Relaxed structures from a DFT study of a vacancy of Sc in Sc2O3 (Ia-3)

They can include metastable forms and reference structures, such as a clean host or a free molecule. Learned potentials proposed many of the starting structures, and made any amorphous part.

A periodic cell (O96Sc63, charge -2, net moment 1 μB), relaxed in HSE06:
159
Lattice="9.8337 0 -9.8337 -9.8337 -9.8337 0 -9.8337 0 -9.8337" pbc="T T T"
O -1.375 -1.302 -18.741
O -3.988 -3.548 -18.377
O -6.214 -5.865 -18.287
Sc -2.834 -4.91 -17.195
Sc -2.127 -0.031 -17.202
Sc -9.829 -7.379 -16.871
Sc -4.941 -2.394 -16.832
O -3.506 -1.116 -16.306
O -8.539 -8.88 -16.15
O -6.216 -4.05 -16.117
O -5.859 -8.45 -16.047
O -3.983 -6.328 -16.043
O -0.862 -1.36 -16.046
O -11.239 -8.526 -15.686
O -8.445 -6.212 -15.693
O -3.539 -3.675 -15.664
Sc -7.374 -7.725 -14.751
Sc -2.463 -7.019 -14.75
Sc -4.927 -4.911 -14.751
Sc -0.006 -4.916 -14.753
Sc -7.359 -2.784 -14.778
Sc -2.509 -2.085 -14.776
Sc 0.001 0.001 -14.755
Sc -9.809 -4.901 -14.743
O -3.533 -8.544 -13.815
O -6.315 -6.219 -13.799
O -1.367 -3.619 -13.818
O 1.413 -1.286 -13.817
O -13.182 -8.475 -13.644
O -8.881 -8.434 -13.461
O -10.755 -6.294 -13.464
O -0.949 -6.293 -13.456
O -5.867 -3.533 -13.454
O -6.205 -8.894 -13.37
O -3.626 -5.865 -13.353
O 1.303 -3.968 -13.367
O -1.232 -0.916 -13.36
O -8.558 -3.984 -13.348
O -3.781 -1.541 -13.326
Sc 0.006 -2.449 -12.663
Sc -4.915 -7.372 -12.646
Sc -11.936 -4.926 -12.287
Sc -7.028 -4.91 -12.294
Sc -2.105 -4.894 -12.305
Sc 2.109 0.001 -12.295
Sc 7.022 0.001 -12.291
Sc -2.789 -0.129 -12.241
Sc -4.905 -2.455 -11.958
Sc -9.835 -7.386 -11.937
Sc -0.011 -7.379 -11.939
Sc 4.921 -2.451 -11.937
O -11.115 -8.91 -11.202
O -1.3 -8.893 -11.219
O -8.549 -5.859 -11.217
O 1.293 -5.848 -11.228
O -3.618 -3.982 -11.206
O -6.214 -0.952 -11.214
O 3.633 -0.935 -11.246
O -13.798 -8.463 -11.142
O -3.963 -8.435 -11.139
O -5.855 -6.3 -11.133
O -10.781 -3.545 -11.117
O -0.936 -3.513 -11.13
O -8.907 -1.403 -11.107
O 0.95 -1.381 -11.133
O -8.446 -8.536 -10.783
O -11.224 -6.222 -10.776
O -1.385 -6.194 -10.776
O -6.317 -3.637 -10.767
O 3.534 -3.614 -10.776
O 6.319 -1.297 -10.787
O -3.545 -1.302 -10.68
Sc -9.816 -9.831 -9.824
Sc -4.911 -9.821 -9.829
Sc -12.294 -7.744 -9.84
Sc -2.46 -7.719 -9.827
Sc -7.365 -7.02 -9.837
Sc 2.448 -7.019 -9.842
Sc -9.837 -4.924 -9.822
Sc -4.919 -4.916 -9.839
Sc 0.006 -4.905 -9.842
Sc 4.915 -4.907 -9.822
Sc -12.302 -2.816 -9.815
Sc -2.455 -2.823 -9.818
Sc -7.379 -2.113 -9.841
Sc 2.478 -2.078 -9.824
Sc -4.936 -0.006 -9.837
Sc 9.829 -0.001 -9.832
O -6.278 -8.528 -8.971
O -16.149 -8.541 -8.894
O -13.369 -6.219 -8.899
O -3.517 -6.185 -8.904
O -8.45 -3.635 -8.889
O 1.401 -3.615 -8.896
O -1.373 -1.294 -8.892
O -0.929 -8.434 -8.551
O 4.008 -1.37 -8.595
O -3.618 -8.874 -8.456
O -10.781 -8.447 -8.536
O -8.896 -6.317 -8.534
O 0.938 -6.297 -8.548
O -6.215 -5.835 -8.464
O -3.976 -3.526 -8.531
O -5.863 -1.389 -8.536
O 1.3 -0.925 -8.461
O -13.466 -8.896 -8.449
O -11.132 -3.982 -8.434
O -1.282 -3.972 -8.447
O -8.535 -0.941 -8.446
Sc -14.752 -7.375 -7.735
Sc -4.947 -7.384 -7.719
Sc -9.83 -2.454 -7.725
Sc 0.027 -2.44 -7.729
Sc -7.732 -4.942 -7.363
Sc -2.813 -4.908 -7.391
Sc 2.11 -4.913 -7.368
Sc -7.025 -0.001 -7.378
Sc -2.105 -0.003 -7.377
Sc -6.996 -9.803 -7.315
Sc -9.834 -7.388 -7
Sc -4.919 -2.459 -7.019
O -8.598 -8.917 -6.29
O -6.044 -8.245 -6.324
O -11.137 -5.859 -6.3
O -1.272 -5.838 -6.32
O -6.203 -3.981 -6.305
O -3.63 -0.94 -6.308
O -3.948 -6.287 -6.215
O -8.882 -3.535 -6.211
O 0.927 -3.54 -6.213
O -0.956 -1.4 -6.211
O 3.347 -1.405 -6.044
O -11.251 -8.547 -5.858
O -3.527 -3.62 -5.857
O -6.305 -1.293 -5.861
O -8.47 -6.209 -5.845
Sc -2.409 -6.958 -4.968
Sc -14.75 -9.831 -4.918
Sc -7.341 -7.747 -4.904
Sc -4.915 -4.927 -4.917
Sc -7.371 -2.815 -4.921
Sc -2.458 -2.107 -4.916
Sc -0.002 -0.004 -4.907
O -6.308 -6.147 -3.986
O -1.397 -3.631 -3.974
O 1.371 -1.298 -3.959
O -8.98 -8.471 -3.614
O -5.844 -3.513 -3.628
O -3.982 -1.383 -3.631
O -3.607 -5.9 -3.535
O -1.308 -0.959 -3.52
O -6.34 -8.705 -3.349
Sc -5.009 -7.392 -2.785
Sc 0.002 -2.459 -2.802
Sc -7.729 -9.812 -2.469
Sc -7.02 -4.898 -2.463
O -3.626 -3.985 -1.394
O -5.866 -6.29 -1.284
O -8.467 -8.533 -0.922

A periodic cell (O96Sc63, net moment 1 μB), relaxed in HSE06:
159
Lattice="9.8337 0 -9.8337 -9.8337 -9.8337 0 -9.8337 0 -9.8337" pbc="T T T"
O -6.229 -5.892 -18.28
O -4.205 -3.681 -18.242
Sc -2.821 -4.842 -17.287
Sc -12.029 -9.732 -17.105
Sc -9.833 -7.37 -16.862
Sc -4.93 -2.493 -16.85
O -0.994 -1.355 -16.184
O -8.553 -8.9 -16.149
O -3.988 -6.299 -16.053
O -6.237 -3.994 -16.105
O -3.651 -0.915 -16.118
O -5.866 -8.47 -16.042
O -11.232 -8.529 -15.674
O -8.451 -6.229 -15.7
O -3.532 -3.609 -15.659
Sc -7.376 -7.733 -14.751
Sc -2.463 -6.992 -14.794
Sc -4.914 -4.919 -14.758
Sc -7.376 -2.826 -14.752
Sc -2.475 -2.104 -14.766
Sc 0.012 -0.003 -14.757
Sc -9.838 -4.919 -14.745
Sc 4.903 -0.003 -14.745
O -13.357 -8.547 -13.811
O -3.52 -8.529 -13.829
O -6.301 -6.229 -13.803
O -1.382 -3.614 -13.817
O 1.392 -1.295 -13.821
O -8.886 -8.47 -13.461
O -10.764 -6.299 -13.45
O -0.946 -6.29 -13.46
O -5.849 -3.537 -13.452
O -3.972 -1.391 -13.456
O -6.199 -8.9 -13.354
O -3.624 -5.864 -13.359
O -8.516 -3.994 -13.398
O 1.288 -3.981 -13.364
O -1.283 -0.943 -13.406
Sc 0.01 -2.463 -12.652
Sc -4.919 -7.37 -12.641
Sc -2.723 -9.732 -12.398
Sc -7.03 -4.927 -12.293
Sc -2.112 -4.902 -12.296
Sc -2.809 -0.002 -12.296
Sc 2.129 -0.003 -12.284
Sc -11.931 -4.842 -12.216
Sc 0.014 -7.33 -11.969
Sc 4.866 -2.583 -12.003
Sc -9.838 -7.362 -11.935
Sc -4.923 -2.463 -11.942
O -1.258 -8.823 -11.265
O -10.547 -3.681 -11.261
O -11.115 -8.917 -11.228
O -8.523 -5.892 -11.223
O 1.285 -5.847 -11.219
O -3.625 -3.973 -11.221
O 3.748 -0.95 -11.189
O -6.215 -0.948 -11.228
O -13.812 -8.463 -11.128
O -3.952 -8.527 -11.122
O -5.828 -6.316 -11.12
O -0.94 -3.513 -11.13
O -8.898 -1.354 -11.145
O 0.994 -1.398 -11.132
O -8.426 -8.561 -10.777
O -11.232 -6.233 -10.757
O -1.397 -6.192 -10.772
O -6.313 -3.629 -10.778
O 3.482 -3.639 -10.8
O -3.535 -1.294 -10.772
O 6.887 -1.07 -10.268
Sc -12.293 -7.745 -9.835
Sc -2.459 -7.715 -9.835
Sc -7.404 -7.004 -9.842
Sc 2.486 -7.004 -9.827
Sc -14.68 -4.874 -9.849
Sc -9.906 -4.874 -9.82
Sc -4.916 -4.906 -9.838
Sc -0.003 -4.906 -9.831
Sc -2.459 -2.803 -9.835
Sc -7.402 -2.118 -9.847
Sc 2.484 -2.118 -9.822
Sc -4.928 -0.006 -9.837
Sc 0.01 -0.006 -9.832
Sc -4.993 -9.757 -9.737
O 7.862 -1.07 -9.402
O -16.16 -8.561 -8.892
O -6.32 -8.527 -8.877
O -13.354 -6.233 -8.912
O -3.521 -6.192 -8.897
O -8.4 -3.639 -8.869
O 1.394 -3.629 -8.891
O -1.383 -1.294 -8.897
O -10.774 -8.463 -8.541
O -0.967 -8.527 -8.547
O -8.876 -6.326 -8.532
O 0.91 -6.316 -8.549
O -6.203 -5.847 -8.451
O -3.978 -3.513 -8.539
O -5.913 -1.398 -8.537
O 3.98 -1.354 -8.524
O -8.666 -0.95 -8.48
O -13.471 -8.917 -8.441
O -3.66 -8.823 -8.404
O -1.293 -3.973 -8.449
O 1.297 -0.948 -8.441
O -11.026 -3.974 -8.315
Sc -14.748 -7.361 -7.734
Sc -4.933 -7.33 -7.701
Sc -9.785 -2.583 -7.666
Sc 0.005 -2.463 -7.727
Sc -7.714 -4.947 -7.383
Sc -2.806 -4.902 -7.373
Sc 2.112 -4.927 -7.376
Sc -7.048 -0.003 -7.386
Sc -2.11 -0.002 -7.373
Sc 2.797 -0.006 -7.342
Sc -9.845 -7.366 -7.029
Sc -4.928 -2.463 -7.018
O -8.546 -8.884 -6.308
O -11.129 -5.871 -6.294
O -1.294 -5.864 -6.31
O -6.206 -3.981 -6.305
O -3.636 -0.943 -6.264
O -5.864 -8.435 -6.201
O -3.972 -6.29 -6.209
O -8.877 -3.532 -6.184
O 0.931 -3.537 -6.217
O -0.946 -1.391 -6.213
O -11.229 -8.547 -5.858
O -8.449 -6.206 -5.851
O -3.536 -3.614 -5.852
O -6.311 -1.295 -5.848
O 3.509 -1.285 -5.846
Sc -7.376 -7.717 -4.918
Sc -2.455 -6.992 -4.875
Sc -9.85 -4.932 -4.918
Sc -4.902 -4.932 -4.918
Sc -7.376 -2.822 -4.918
Sc -2.444 -2.104 -4.903
Sc 0.017 -0.001 -4.935
Sc 4.899 -0.001 -4.9
O -6.303 -6.206 -3.985
O -1.386 -3.609 -4.01
O 1.407 -1.285 -3.989
O -5.875 -3.532 -3.651
O -8.889 -8.435 -3.634
O -1.268 -0.915 -3.551
O -6.207 -8.884 -3.527
O -3.623 -5.871 -3.542
O -3.925 -1.355 -3.485
Sc -4.907 -7.366 -2.806
Sc 0.011 -2.493 -2.819
Sc -7.038 -4.947 -2.453
Sc 2.119 -0.006 -2.494
O -3.726 -3.974 -1.52
O -5.876 -6.326 -1.303
O -8.432 -8.527 -0.959
Sc -9.759 -9.757 -0.098

A periodic cell (O96Sc63, charge +2, net moment 1 μB), relaxed in HSE06:
159
Lattice="9.8337 0 -9.8337 -9.8337 -9.8337 0 -9.8337 0 -9.8337" pbc="T T T"
Sc -4.956 -4.94 -19.594
O -6.238 -5.896 -18.267
O -4.158 -3.662 -18.298
Sc -2.949 -4.919 -17.224
Sc -12.039 -9.723 -17.104
Sc -9.834 -7.371 -16.864
Sc -4.934 -2.474 -16.857
O -0.994 -1.354 -16.201
O -8.555 -8.9 -16.147
O -6.234 -3.986 -16.121
O -3.654 -0.917 -16.119
O -5.866 -8.476 -16.036
O -4.003 -6.311 -16.048
O -11.242 -8.521 -15.669
O -8.447 -6.228 -15.701
O -3.559 -3.617 -15.668
Sc -9.826 -9.832 -14.756
Sc -2.467 -6.993 -14.785
Sc -9.812 -4.913 -14.763
Sc -0.016 -4.911 -14.752
Sc -7.376 -2.813 -14.75
Sc -2.486 -2.104 -14.764
Sc -4.926 -9.833 -14.743
Sc -7.376 -7.733 -14.75
Sc -4.939 -4.913 -14.737
O -13.365 -8.51 -13.801
O -3.508 -8.521 -13.831
O -6.304 -6.228 -13.798
O -1.388 -3.608 -13.827
O 1.387 -1.292 -13.823
O -8.885 -8.476 -13.464
O -10.749 -6.312 -13.452
O -0.948 -6.283 -13.495
O -5.852 -3.534 -13.453
O -3.975 -1.38 -13.459
O -6.196 -8.9 -13.352
O -3.629 -5.862 -13.364
O -8.517 -3.986 -13.379
O 1.286 -3.976 -13.375
O -1.291 -0.939 -13.416
Sc 0 -2.455 -12.651
Sc -4.917 -7.371 -12.635
Sc -2.712 -9.723 -12.396
Sc -11.802 -4.919 -12.277
Sc -7.014 -4.92 -12.298
Sc -2.121 -4.894 -12.299
Sc -2.813 0.001 -12.298
Sc 2.124 -0.003 -12.291
Sc 0.009 -7.322 -11.983
Sc 4.791 -2.495 -12.018
Sc -9.821 -7.415 -11.934
Sc -4.918 -2.458 -11.943
O -1.255 -8.821 -11.263
O -11.114 -8.925 -11.227
O -8.513 -5.895 -11.233
O 1.279 -5.846 -11.222
O -3.628 -3.97 -11.221
O -10.594 -3.662 -11.204
O -6.217 -0.949 -11.227
O 3.741 -0.945 -11.2
O -13.813 -8.459 -11.122
O -3.948 -8.535 -11.118
O -5.823 -6.317 -11.115
O -0.944 -3.51 -11.133
O -8.898 -1.356 -11.134
O 0.997 -1.399 -11.132
O -8.42 -8.562 -10.779
O -11.19 -6.252 -10.756
O -1.403 -6.19 -10.789
O -6.315 -3.629 -10.772
O 3.519 -3.635 -10.796
O -3.535 -1.291 -10.776
O 6.894 -1.1 -10.264
Sc -9.797 -4.938 -9.907
Sc -7.384 -2.116 -9.858
Sc -12.292 -7.752 -9.833
Sc -2.459 -7.706 -9.833
Sc -7.37 -7.02 -9.841
Sc 2.452 -7.02 -9.825
Sc -4.904 -4.902 -9.831
Sc -0.014 -4.902 -9.835
Sc -2.459 -2.798 -9.833
Sc 2.467 -2.116 -9.808
Sc -4.926 -0.014 -9.84
Sc 0.008 -0.015 -9.826
Sc -4.985 -9.745 -9.725
O 7.863 -1.101 -9.391
O -16.165 -8.563 -8.887
O -6.313 -8.524 -8.869
O -13.395 -6.252 -8.91
O -3.515 -6.189 -8.877
O -8.437 -3.634 -8.87
O 1.397 -3.63 -8.894
O -1.383 -1.291 -8.89
O 0.905 -6.317 -8.551
O -10.772 -8.459 -8.544
O -0.969 -8.534 -8.547
O -8.863 -6.315 -8.548
O -3.974 -3.51 -8.533
O -5.914 -1.399 -8.534
O 3.98 -1.355 -8.532
O -8.657 -0.944 -8.466
O -13.471 -8.926 -8.439
O -3.662 -8.82 -8.402
O -6.197 -5.845 -8.444
O -1.29 -3.97 -8.446
O 1.299 -0.949 -8.439
O -11.075 -4.026 -8.295
Sc -14.764 -7.415 -7.732
Sc -4.927 -7.322 -7.684
Sc 0 -2.458 -7.724
Sc -9.709 -2.493 -7.648
Sc -7.701 -4.943 -7.382
Sc -2.797 -4.894 -7.367
Sc 2.097 -4.92 -7.368
Sc -7.041 -0.003 -7.375
Sc -2.105 0.001 -7.368
Sc 2.795 0 -7.336
Sc -9.834 -7.364 -7.046
Sc -4.917 -2.455 -7.015
O -11.128 -5.79 -6.377
O -8.545 -8.869 -6.312
O -1.289 -5.862 -6.302
O -6.204 -3.976 -6.291
O -5.866 -8.427 -6.195
O -3.97 -6.283 -6.171
O -8.875 -3.501 -6.203
O 0.934 -3.534 -6.214
O -0.942 -1.38 -6.207
O -3.627 -0.939 -6.249
O -11.22 -8.51 -5.865
O -8.454 -6.186 -5.86
O -3.53 -3.608 -5.84
O -6.305 -1.292 -5.842
O 3.514 -1.281 -5.849
Sc -9.813 -9.822 -4.935
Sc -4.938 -9.822 -4.898
Sc -7.376 -7.7 -4.916
Sc -2.45 -6.993 -4.882
Sc -4.903 -4.911 -4.915
Sc -7.376 -2.807 -4.917
Sc -2.432 -2.104 -4.902
O -6.298 -6.187 -3.972
O -1.359 -3.617 -3.999
O 1.402 -1.281 -3.984
O -8.886 -8.427 -3.637
O -5.878 -3.501 -3.629
O -6.207 -8.869 -3.521
O -3.624 -5.79 -3.456
O -3.923 -1.355 -3.463
O -1.263 -0.917 -3.547
Sc -4.918 -7.364 -2.787
Sc 0.016 -2.475 -2.809
Sc -7.052 -4.944 -2.451
Sc 2.121 0 -2.496
O -3.679 -4.035 -1.539
O -5.889 -6.316 -1.285
O -8.438 -8.524 -0.964
Sc -9.765 -9.745 -0.107

A periodic cell (O96Sc63, charge +1), relaxed in HSE06:
159
Lattice="9.8337 0 -9.8337 -9.8337 -9.8337 0 -9.8337 0 -9.8337" pbc="T T T"
O -6.232 -5.886 -18.279
O -4.175 -3.675 -18.242
Sc -2.956 -4.916 -17.22
Sc -12.033 -9.724 -17.104
Sc -9.832 -7.365 -16.86
Sc -4.937 -2.484 -16.843
O -0.989 -1.358 -16.199
O -8.549 -8.9 -16.148
O -6.241 -3.992 -16.102
O -3.65 -0.921 -16.118
O -5.864 -8.47 -16.04
O -4.005 -6.309 -16.043
O -11.23 -8.528 -15.673
O -8.452 -6.227 -15.693
O -3.559 -3.618 -15.64
Sc -9.819 -9.83 -14.754
Sc -7.376 -7.732 -14.751
Sc -2.466 -6.991 -14.785
Sc -0.011 -4.912 -14.753
Sc -2.482 -2.105 -14.762
Sc -9.84 -4.918 -14.736
Sc -4.941 -4.912 -14.73
Sc -7.388 -2.819 -14.75
Sc 4.91 -0.003 -14.741
O -13.359 -8.545 -13.812
O -3.507 -8.519 -13.831
O -6.305 -6.228 -13.794
O -1.381 -3.61 -13.825
O 1.395 -1.293 -13.823
O -8.883 -8.474 -13.464
O -0.946 -6.284 -13.493
O -3.974 -1.392 -13.457
O -6.192 -8.898 -13.353
O -10.765 -6.299 -13.444
O -3.626 -5.864 -13.358
O -8.523 -3.985 -13.377
O 1.288 -3.978 -13.379
O -5.859 -3.535 -13.445
O -1.285 -0.943 -13.414
Sc 0.01 -2.457 -12.653
Sc -4.916 -7.374 -12.634
Sc -2.716 -9.729 -12.397
Sc -7.021 -4.921 -12.297
Sc -2.115 -4.895 -12.299
Sc -2.811 -0.001 -12.3
Sc 2.139 -0.009 -12.283
Sc -11.941 -4.842 -12.211
Sc -9.845 -7.391 -11.951
Sc 0.017 -7.32 -11.979
Sc 4.867 -2.579 -12.002
Sc -4.919 -2.459 -11.941
O -1.251 -8.819 -11.264
O -11.115 -8.918 -11.232
O -8.518 -5.899 -11.235
O 1.283 -5.84 -11.224
O -3.627 -3.971 -11.223
O -10.564 -3.659 -11.204
O 3.753 -0.951 -11.187
O -6.216 -0.949 -11.229
O -13.811 -8.461 -11.129
O -3.946 -8.535 -11.12
O -5.827 -6.319 -11.117
O -0.942 -3.509 -11.135
O 0.997 -1.398 -11.134
O -8.896 -1.347 -11.134
O -8.422 -8.563 -10.782
O -11.217 -6.235 -10.754
O -1.398 -6.189 -10.79
O -6.317 -3.63 -10.77
O 3.483 -3.638 -10.799
O -3.536 -1.292 -10.775
O 6.917 -1.081 -10.247
Sc -9.81 -4.937 -9.917
Sc -7.386 -2.113 -9.858
Sc -12.295 -7.747 -9.835
Sc -2.456 -7.71 -9.836
Sc -7.378 -7.026 -9.845
Sc 2.481 -6.994 -9.83
Sc -4.906 -4.906 -9.835
Sc -0.004 -4.9 -9.833
Sc -2.457 -2.799 -9.834
Sc 2.482 -2.119 -9.82
Sc -4.924 -0.007 -9.842
Sc 0.012 -0.011 -9.833
Sc -4.985 -9.765 -9.733
O 7.888 -1.093 -9.376
O -16.162 -8.558 -8.894
O -6.312 -8.532 -8.877
O -13.379 -6.246 -8.908
O -3.516 -6.191 -8.896
O -8.437 -3.633 -8.871
O 1.392 -3.626 -8.888
O -1.384 -1.29 -8.894
O -8.865 -6.319 -8.55
O 0.907 -6.313 -8.55
O -10.771 -8.458 -8.547
O -0.965 -8.525 -8.547
O -6.2 -5.85 -8.451
O -1.292 -3.97 -8.45
O -3.976 -3.512 -8.539
O -5.912 -1.396 -8.538
O 3.982 -1.36 -8.521
O -8.653 -0.942 -8.466
O -13.472 -8.921 -8.445
O -3.656 -8.822 -8.404
O 1.297 -0.946 -8.441
O -11.077 -4.023 -8.293
Sc -14.771 -7.385 -7.747
Sc -4.925 -7.33 -7.696
Sc -9.707 -2.493 -7.65
Sc 0.004 -2.46 -7.724
Sc -16.866 -9.828 -7.376
Sc -11.941 -9.832 -7.374
Sc -7.701 -4.944 -7.387
Sc -2.8 -4.899 -7.371
Sc 2.106 -4.924 -7.373
Sc 2.796 -0.006 -7.341
Sc -9.836 -7.363 -7.047
Sc -4.918 -2.459 -7.019
O -11.127 -5.794 -6.37
O -8.547 -8.871 -6.316
O -1.292 -5.859 -6.303
O -6.204 -3.976 -6.308
O -3.629 -0.938 -6.26
O -5.864 -8.434 -6.203
O -3.97 -6.287 -6.206
O -8.874 -3.503 -6.205
O 0.925 -3.534 -6.208
O -0.945 -1.377 -6.21
O -11.223 -8.51 -5.867
O -8.454 -6.19 -5.865
O -3.529 -3.61 -5.85
O -6.302 -1.291 -5.846
O 3.505 -1.283 -5.844
Sc -9.815 -9.824 -4.936
Sc -4.937 -9.83 -4.9
Sc -7.374 -7.707 -4.922
Sc -2.455 -6.99 -4.874
Sc -4.897 -4.929 -4.918
Sc -7.361 -2.813 -4.912
Sc -2.439 -2.101 -4.9
O -6.303 -6.2 -3.988
O -1.387 -3.605 -3.98
O 1.399 -1.28 -3.983
O -5.872 -3.527 -3.651
O -8.886 -8.426 -3.64
O -6.208 -8.879 -3.53
O -3.621 -5.865 -3.536
O -3.919 -1.349 -3.481
O -1.262 -0.909 -3.549
Sc -4.908 -7.364 -2.807
Sc 0.009 -2.48 -2.805
Sc -7.714 -9.831 -2.497
Sc -7.038 -4.944 -2.456
O -3.725 -3.97 -1.511
O -5.876 -6.319 -1.304
O -8.431 -8.516 -0.965
Sc -9.758 -9.735 -0.104
Sc -4.856 -4.872 -0.024

A periodic cell (O96Sc63, charge -1), relaxed in HSE06:
159
Lattice="9.8337 0 -9.8337 -9.8337 -9.8337 0 -9.8337 0 -9.8337" pbc="T T T"
O -6.228 -5.906 -18.273
O -4.214 -3.709 -18.232
Sc -2.824 -4.862 -17.281
Sc -12.013 -9.775 -17.221
Sc -9.841 -7.364 -16.865
Sc -4.921 -2.492 -16.858
O -8.55 -8.894 -16.151
O -0.987 -1.37 -16.183
O -6.234 -3.988 -16.102
O -3.642 -0.912 -16.141
O -5.866 -8.474 -16.037
O -3.989 -6.309 -16.043
O -11.229 -8.539 -15.702
O -8.446 -6.219 -15.695
O -3.526 -3.61 -15.658
Sc -9.834 -9.832 -14.78
Sc -7.375 -7.73 -14.751
Sc -2.464 -7.007 -14.77
Sc -4.914 -4.916 -14.757
Sc -0.019 -4.927 -14.758
Sc -7.375 -2.815 -14.751
Sc -2.47 -2.092 -14.783
Sc -4.916 -9.832 -14.722
O -13.355 -8.551 -13.813
O -3.521 -8.539 -13.801
O -6.304 -6.219 -13.807
O -1.378 -3.604 -13.821
O 1.392 -1.294 -13.825
O -8.884 -8.474 -13.465
O -10.761 -6.309 -13.46
O -0.943 -6.279 -13.456
O -5.85 -3.53 -13.452
O -3.973 -1.388 -13.463
O -6.201 -8.894 -13.352
O -3.62 -5.852 -13.359
O -8.516 -3.988 -13.4
O 1.292 -3.98 -13.367
O -1.284 -0.937 -13.411
Sc 0.013 -2.454 -12.659
Sc -4.909 -7.364 -12.638
Sc -2.738 -9.775 -12.281
Sc -7.033 -4.923 -12.292
Sc -2.108 -4.89 -12.298
Sc -2.81 -0.004 -12.302
Sc 2.14 -0.008 -12.286
Sc -11.926 -4.862 -12.222
Sc 0.017 -7.323 -11.958
Sc 4.91 -2.589 -11.969
Sc -9.832 -7.373 -11.942
Sc -4.93 -2.455 -11.944
O -1.27 -8.779 -11.276
O -10.536 -3.709 -11.271
O -11.113 -8.929 -11.228
O -8.522 -5.906 -11.23
O 1.29 -5.833 -11.213
O -3.627 -3.962 -11.222
O 3.767 -0.951 -11.192
O -6.221 -0.938 -11.225
O -13.812 -8.465 -11.129
O -3.976 -8.432 -11.117
O -5.838 -6.288 -11.124
O -0.94 -3.494 -11.132
O -8.906 -1.355 -11.146
O 1.005 -1.398 -11.134
O -8.422 -8.567 -10.78
O -11.231 -6.254 -10.763
O -1.391 -6.161 -10.77
O -6.319 -3.612 -10.781
O 3.495 -3.64 -10.786
O -3.538 -1.29 -10.774
O 6.822 -0.985 -10.311
Sc -4.889 -9.793 -9.751
Sc -12.292 -7.757 -9.834
Sc -2.458 -7.684 -9.834
Sc -7.384 -7.016 -9.844
Sc 2.468 -7.016 -9.825
Sc -14.68 -4.897 -9.844
Sc -9.904 -4.897 -9.825
Sc -4.922 -4.892 -9.839
Sc 0.006 -4.892 -9.83
Sc -2.458 -2.796 -9.834
Sc -7.422 -2.105 -9.847
Sc 2.506 -2.105 -9.822
Sc -4.934 -0.007 -9.835
Sc 0.017 -0.007 -9.834
O 7.929 -0.985 -9.358
O -16.162 -8.567 -8.889
O -6.291 -8.528 -8.884
O -13.353 -6.254 -8.905
O -3.525 -6.161 -8.898
O -8.412 -3.641 -8.883
O 1.402 -3.612 -8.888
O -1.379 -1.29 -8.895
O -0.941 -8.432 -8.551
O -10.772 -8.465 -8.54
O -8.864 -6.34 -8.533
O 0.921 -6.288 -8.545
O -6.206 -5.833 -8.455
O -3.977 -3.494 -8.537
O -5.921 -1.398 -8.535
O 3.99 -1.355 -8.523
O -8.683 -0.951 -8.477
O -13.471 -8.929 -8.441
O -3.647 -8.779 -8.392
O -1.289 -3.961 -8.447
O 1.304 -0.938 -8.443
O -11.02 -4.04 -8.311
Sc -14.752 -7.373 -7.727
Sc -4.934 -7.323 -7.71
Sc -9.826 -2.589 -7.7
Sc 0.013 -2.455 -7.725
Sc -7.019 -9.826 -7.361
Sc -7.723 -4.938 -7.387
Sc -2.808 -4.89 -7.371
Sc 2.117 -4.923 -7.377
Sc -7.057 -0.008 -7.382
Sc -2.106 -0.004 -7.367
Sc -9.842 -7.369 -7.024
Sc -4.93 -2.454 -7.009
O -8.542 -8.885 -6.305
O -11.132 -5.885 -6.279
O -1.296 -5.852 -6.31
O -6.208 -3.979 -6.302
O -3.633 -0.937 -6.258
O -5.86 -8.426 -6.203
O -3.973 -6.279 -6.213
O -8.884 -3.525 -6.2
O 0.933 -3.53 -6.217
O -0.944 -1.388 -6.206
O -11.229 -8.551 -5.856
O -8.448 -6.202 -5.852
O 3.515 -1.279 -5.85
O -3.539 -3.604 -5.848
O -6.308 -1.294 -5.844
Sc -9.824 -9.832 -4.919
Sc -4.926 -9.832 -4.916
Sc -7.375 -7.719 -4.918
Sc -2.452 -7.007 -4.898
Sc -4.897 -4.927 -4.911
Sc -0.002 -4.916 -4.912
Sc -7.375 -2.821 -4.918
Sc -2.447 -2.092 -4.886
O -6.303 -6.202 -3.983
O -1.39 -3.61 -4.011
O 1.403 -1.279 -3.985
O -8.89 -8.426 -3.632
O -3.618 -5.885 -3.556
O -5.866 -3.525 -3.635
O -6.208 -8.885 -3.53
O -3.93 -1.37 -3.486
O -1.275 -0.912 -3.528
Sc -4.909 -7.369 -2.811
Sc 0.005 -2.492 -2.811
Sc -7.731 -9.826 -2.474
Sc -7.028 -4.938 -2.448
O -3.73 -4.04 -1.524
O -5.886 -6.34 -1.302
O -8.459 -8.528 -0.951
Sc -9.862 -9.793 -0.084
